Calculated properties

silanol-terminated alpha-cristobalite SiO2 (101) surface, 4.9 OH nm⁻², all single silanols, etch step (*O)2(*S)SiF + H2O(g) → (*O)(*S)SiF(OH) + *OH (H2O breaking the Si-O back bond; S in place of one of the site's O neighbours), 1.63 nm² surface cell by r2SCAN+rVV10 → ZPE correction to Ea (from the adsorbed state) -0.09 eV, ZPE correction to ETS (referenced to separated reactants) 0.00 eV, ZPE correction to E_ads before reaction 0.09 eV, zero-point correction to ΔEr, infinitely separated reactants to product 0.09 eV